{"compound": "transition structure of the aqueous acid hydrolysis (H3O⁺) of Ga-N in the GaCl2(H2O)-NHGa(OH)2(H2O) model cluster of GaN", "system": "3 further explicit waters, etchant at 1 mol/L, hydrolysis; at this point: Ga-N breaks", "method": "B3LYP-D4/C-PCM", "distance between the central Ga and the leaving N [angstrom]": 3.279, "abs(ν_imag) [cm⁻¹]": 58}